Simulation summary

crystal & symmetry & system & theory & remark & enthalpy of formation [eV atom⁻¹] \\
\hline
Ni$_3$Pt$_5$GeSi$_7$ & Pm, no. 6 & - & r2SCAN meta-GGA & - & -0.58 \\
Mg$_4$ZnO$_5$ & C2/m, no. 12 & - & MACE-MPA-0+D3(BJ) (machine-learned potential) & - & -2.68 \\
Zn$_5$S$_2$Se$_2$Te & I$\bar{4}$m2, no. 119 & - & DFT (PBE) & - & -0.67 \\
Pb$_4$SnSe$_5$ & R$\bar{3}$m, no. 166 & - & SevenNet-l3i5 (machine-learned potential) & - & -0.54 \\
GaBAl$_{10}$N$_{12}$ & P1, no. 1 & - & PET-MAD-S 1.6+D3(BJ) (machine-learned potential) & - & -1.51 \\
Mn2CoPtNi12 & I4/mmm & - & MACE-MPA-0 (machine-learned potential) & - & -0.06 \\
Ru7Rh3 & P-6m2 & - & DFT (PBE) & doubtful: it includes the strain energy of another functional's geometry & 0.01 \\
Zr2GeSi3O12 & P2 & - & rVV10 & doubtful: it includes the strain energy of another functional's geometry & -2.85 \\
HfZrO$_4$ & Pc, no. 7 & - & TPSS & doubtful: it includes the strain energy of another functional's geometry & -3.55 \\
InAl$_2$N$_3$ & Cm, no. 8 & - & PBE+D3 & - & -0.95 \\
Hf$_2$CoNiPt$_2$Si$_4$ & Cm, no. 8 & - & PET-OMat-S (machine-learned potential) & - & -0.77 \\
TiMo$_3$CN$_3$ & P3m1, no. 156 & - & r2SCAN meta-GGA & doubtful: it includes the strain energy of another functional's geometry & -0.60 \\
vacancy-ordered double perovskite Cs$_2$SnCl$_6$ & Fm$\bar{3}$m, no. 225 & - & r2SCAN meta-GGA & doubtful: it includes the strain energy of another functional's geometry & -1.80 \\
PtPdNi$_2$Si$_3$Ge & Pm, no. 6 & - & PET-OMat-S (machine-learned potential) & - & -0.49 \\
Hf$_2$Nb$_4$B$_3$C$_2$ & C2, no. 5 & - & DFT (PBEsol) & - & -0.68 \\
NbP2O7 & Pa-3 & - & DFT-LDA & doubtful: it includes the strain energy of another functional's geometry & -2.52 \\
TiSnS4 & C2/m & - & DFT-LDA & doubtful: it includes the strain energy of another functional's geometry & -0.91 \\
MoReSe$_4$ & Cm, no. 8 & 2D sheet, 1 layer thick & PBE+D3(BJ) & - & -0.29 \\
InBNP & R3m, no. 160 & - & PET-OMat-S (machine-learned potential) & - & -0.19 \\
Cd$_2$ZnTe$_3$ & I$\bar{4}$m2, no. 119 & - & PBE+D3 & doubtful: it includes the strain energy of another functional's geometry & -0.32 \\
IrCuAl4 & R-3m & - & PET-OMAD-S (machine-learned potential) & - & -0.40 \\
Rb$_2$K$_2$SeS$_4$ & Cmm2, no. 35 & - & DFT (PBE) & - & -0.67 \\
Sn$_3$GeSi$_2$ & Imm2, no. 44 & - & PET-OMAD-S (machine-learned potential) & - & 0.11 \\
ScSbSe$_2$Te & R3m, no. 160 & - & PBE+D3(BJ) & - & -0.85 \\